DFT results

low-cristobalite SiO2(101) (NH2 coverage: 4.9 nm⁻²), band of the antisymmetric Si-C stretch of CH3 bonded to Si (mixed with the rock of CH3 bonded to Si; motion of the slab's own bonds; the lower in wavenumber of 2 such; one mode per cell) at the reacting site after the step N-H* + SiMe3(NMe2) → N-SiMe3* + HNMe2, slab model with a cell area of 1.6 nm² | r²SCAN+rVV10 (remark: one of several forms of this termination; the product may have lower forms; less sure, as it couples to atoms that were held) | share of the assigned vibration in the band 41 %
silicon (001) (clean, 2x1 reconstruction), band of the wag of SiH2 bonded to C and Ge (mixed with the rock of CH3 bonded to Si; one mode per cell) at the reacting site after the step SiH3CH3(g) → SiH2CH3* + H* (at neighbouring atoms of two dimers in one row (bare Ge and bare Ge)), slab model with a cell area of 2.4 nm² | r²SCAN+rVV10 (remark: the product may have lower forms) | share of the assigned vibration in the band 46 %